compound; symmetry; method; incompressibility [GPa]
Y4Bi2AsS; P2/m; r2SCAN+rVV10; 73
C8H11N4NaO8; P-1; r2SCAN+rVV10; 24
Mn2PdTe6; P-31m; r2SCAN+rVV10; 41
SbOF3; P212121; r2SCAN meta-GGA; 47
SrMg2GaGe; I4mm; r2SCAN meta-GGA; 49
Cr2MnIrN; Pmm2; r2SCAN meta-GGA; 172
DyZn5; P6/mmm; r2SCAN meta-GGA; 93
CaSc4Rh5; P4/mmm; r2SCAN meta-GGA; 126